Crystal; Case; Theory; ΔZPE‡ (relative to the adsorbed state) [eV]; ZPE correction to the transition-state energy relative to the separated reactants [eV]; Zero-point energy correction to the adsorption energy prior to reaction [eV]; Change in zero-point energy from isolated reactants to isolated products [eV]
α-quartz SiO2(10-10) with 7.6 vicinal silanols per nm²; "etch step (*O)SiF3 + HF(g) → *OH + SiF4(g) (HF breaking the last Si-O back bond; once the site has reacted with 2 HF), 1.31 nm² cell"; r2SCAN+rVV10; -0.08; 0.01; 0.09; 0.08